Computed values

| formula | space group | theory | result |
|---|---|---|---|
| RbTlCa2F6 | Fm-3m, #225 | r2SCAN shifted to the HSE06 gap+SOC | refractive index n (λ → ∞) 1.58; high-frequency dielectric constant ε∞ 2.49; 589 nm refractive index 1.60; Abbe's number 44; energy at which direct absorption first reaches 1 per micrometre 6.20 eV; calculated energy difference ΔE (absorption onset minus band gap) 0.01 eV |
| SrCaCuGe3 | Fmmm, #69 | r2SCAN | C44 30.8 GPa; C55 58.6 GPa; C66 35.0 GPa |
| NiRh3Ga2 | P4/mmm, #123 | r2SCAN | Re εr at 633 nm wavelength -1.1; ε2 at 633 nm 32 |
| Ti4Te5S | C2/m | r2SCAN | unscreened plasma frequency 2.24 eV; r.m.s. Fermi speed 3.46 ×10⁵ m/s; ρ·λ 36.3 ×10⁻¹⁶ Ω m²; ħω_p,min 0.90 eV; largest intraband plasma frequency 3.59 eV; ρ × λ (best axis) 14.8 ×10⁻¹⁶ Ω m² |